HfZrO4 in P-1, no. 2, Si(Zr), chemically ordered alloy by r2SCAN with HSE06 band edges (remark: the carriers may be the host's own; a charge may not be stable; a further charge may be stable) => maximum stable charge state, q_max 4 e
pyridine adsorbed on a free sheet of graphene, coverage 0.77 per nm², intact by r2SCAN+rVV10 => shortest adsorbate-surface C···C contact (non-bonded) 3.29 Å
Al(CH3)F2* dissociation to Al(CH3)F* + F* at the (110) surface of molybdenum by harmonic transition-state theory on RPBE//rev-vdW-DF2 => log10 of the rate constant of the forward reaction in s⁻¹ at 200 °C 6.8, log10 of the rate constant of the forward reaction in s⁻¹ at 300 °C 7.9, log10 of the rate constant of the forward reaction in s⁻¹ at 400 °C 8.7, log10 k_b (s⁻¹ per site, unit coverages) at 300 °C 11.8, log10 of the reactive sticking probability at 300 °C -0.4
TiO2 in the rutile structure with Y on 2 of the Ti sites and 1 O site left vacant in 8 formula units, most stable configuration found, (110)-oriented film pseudomorphic on MoO2, P1 symmetry by DD-PBE0 on r2SCAN+rVV10 geometries (remark: not checked against measurements; the rutile cell is partly reconstructed; functionals give different space groups; for one orientation of the dopants) => theoretical E_g 4.4 eV
TiO2 (rutile phase, 8-f.u. supercell, 1 Ti replaced with Sn), monodomain P1 phase at 0 K, epitaxially strained in the (101) plane to match SnO2, ideal rutile parent axes, fixed-strain conditions by PBEsol (remark: the same calculation in r2SCAN+rVV10 missed its lab check; for one orientation of the dopants; the cell is polar, so this may be a frozen ferroelectric's response; undoped rutile TiO2 comes out much too soft) => smallest principal component of the static permittivity tensor 55.3, middle eigenvalue of ε_static 60.7, static dielectric constant ε_s (largest principal component) 120
CH2(a) → CH(a) + H(a) on NiSi(111)-Ni/Si by rev-vdW-DF2 (remark: this method missed its lab check) => activation energy from the adsorbed reactant 1.29 eV
tantalum at a Σ5 coincidence-site-lattice symmetric tilt boundary in fcc Rh, (310) plane and [001] tilt axis, solute in place of Rh, solute density per area 4.38 nm⁻² by LAK + Landauer transport (remark: the same calculation in r2SCAN missed its lab check on pure metals' clean boundaries; may not be converged) => Δγ_GB (specific resistance change from the clean GB) 0.16 fΩ m², areal resistance 0.662 fΩ m², mean electron reflectance 61.2 %, Landauer conductance per unit cross-sectional area 0.9244 ×10¹⁵ S/m²
fluorinated α-Al2O3 (0001) surface with an F coverage of 10.2 nm⁻², ligand transfer F* + SiCl2(CH3)2 → Cl* + SiFCl(CH3)2, which hands Cl to a top Al atom (originally bonded to 2 O and 2 F), surface unit cell of 1.37 nm² by r2SCAN+rVV10 (remark: the starting site has a lower form) => Cl-Al distance of the newly formed bond in the product 2.06 Å
gaseous MoHCl2, name: dichlorohydridomolybdenum by ωB97M-V//ωB97X-D3(BJ) (remark: not checked against measurements) => vertical IE 9.07 eV, ionization energy (adiabatic) 8.84 eV, vertical electron affinity 1.78 eV, EA_adiab 2.46 eV, anion vertical detachment energy 2.89 eV
Heusler LiNi2Sn by r2SCAN (remark: not checked against measurements; the lattice has imaginary phonons at 295 K in one or more functionals) => ρ₀ × λ, isotropic constant electron mean free path 7.33 ×10⁻¹⁶ Ω m²
an isolated pair of neutral As and Br atoms, lowest electronic state found, head-on collision, by centre-of-mass energy by scalar-relativistic MP2 (remark: not checked against measurements) => distance of closest approach at 1 eV 1.797 Å, distance of closest approach at 3 eV 1.718 Å, distance of closest approach at 10 eV 1.558 Å, distance of closest approach at 30 eV 1.346 Å, distance of closest approach at 100 eV 1.069 Å, distance of closest approach at 300 eV 0.824 Å
Si substituting for Mo at the coincidence interface of tetragonal MoSi2(110) with N-terminated TiN(111), most stable site, one antisite atom per 0.71 nm², matched at 4:9 surface cells, rotated by 0.1°, TiN strained by 0.9% and 0.6% by r2SCAN (remark: an idealized interface, with no sites tried inside the TiN) => Si antisite to nearest N separation 1.78 Å, minimum Si-Si interatomic distance measured from the antisite atom 2.33 Å, q_Bader(Si antisite) 0.67 e, Hirshfeld local moment of the Si antisite 0.00 Bohr magnetons, Voronoi volume of the Si antisite 13.9 Å^3
SiH3Cl adsorbed on Si-terminated HfSi(210) (axes b < c < a) by r2SCAN+rVV10//rev-vdW-DF2 (remark: the same calculation in rev-vdW-DF2 missed its lab check on binding energies) => ΔG_ads (harmonic approximation, 200 °C, 10 Pa) -0.41 eV, ΔG_ads (harmonic approximation, 300 °C, 10 Pa) -0.16 eV, ΔG_ads (harmonic approximation, 400 °C, 10 Pa) 0.10 eV
the reaction CH2NC* → CHNC* + H* on Sc/Si-terminated ScSi(010) (axes c < a < b) by optB88-vdW//rev-vdW-DF2 (remark: the same calculation in rev-vdW-DF2 missed its lab check) => activation energy from the adsorbed reactant 1.13 eV
Cp ligand loss from Al(N(CH3)2)2(Cp)* to give Al(N(CH3)2)2* and adsorbed Cp on the Al/Sc-terminated (111) surface of Al3Sc by optB88-vdW//rev-vdW-DF2 (remark: this method puts whole depositions too far uphill) => energy change of the surface reaction, each species adsorbed on its own -0.78 eV
reaction of Pt(CH3)2(CO)2 with SiH4 to form Pt(SiH3)(CH3)(CO)2 and CH4 in the gas phase by ωB97X-D3(BJ) => ΔS_r(T = 298 K, P = 1 bar) -4.1 J/(mol K), ΔZPE_rxn 5.2 kJ/mol